Simulation summary

LuScO2Br2 (space group P4mm) (-1.2% biaxial strain in the (001) plane) was studied in PBE+D3(BJ), where its wavenumber of the lowest-lying optical phonon at the Brillouin zone centre (negative if imaginary) equals 44.67 1/cm, its ⟨ε∞⟩ equals 4.550, its n∞ (orientational average) equals 2.133 and its birefringence n∥ − n⊥ relative to the optic axis equals -0.217.

Ga2CdO4 spinel was studied in PBE, where its wavenumber of the lowest-lying optical phonon at the Brillouin zone centre (negative if imaginary) equals 127.4 1/cm.

ScSb3SeTe5 (space group Cm) was studied in MACE-MPA-0+D3(BJ) (machine-learned potential) (remark: doubtful: it relaxed to a cell whose proportions differ from the given one's by over 8%), where its wavenumber of the lowest-lying optical phonon at the Brillouin zone centre (negative if imaginary) equals 38.19 1/cm.

Within PET-MAD-S 1.6 (machine-learned potential), ZrSiS (space group P4/nmm) (-0.8% biaxial strain in the (110) plane) is found to have a wavenumber of the lowest-lying optical phonon at the Brillouin zone centre (negative if imaginary) of 134.3 1/cm.